amorphous InGaZnO$_{4}$ with a low mass density of 5.24 g cm⁻³, Ga atom (bonded to 4 O; 3.15 Å from the defect) at an O vacancy holding one H (charge -1; as H on metal; the missing O was bonded to 1 In and 2 Zn; nearest metals Zn at 1.9 Å, In at 2.4 Å, Zn at 2.8 Å, Ga at 3.2 Å and Ga at 3.4 Å) by HSE06 on r2SCAN geometries (remark: such values missed their lab check; a learned potential made the glass; metals trap two of the electrons, and in HSE06 such forms are almost never as stable as charge +1; the sign means little, as η is near 1) -> quadrupole coupling C_Q of ⁷¹Ga -13.3 MHz